Computed values

* Ba2InAsSe5 (Cmc21): r²SCAN+rVV10 energy of the nonpolar reference structure relative to the polar phase 87.1 meV per atom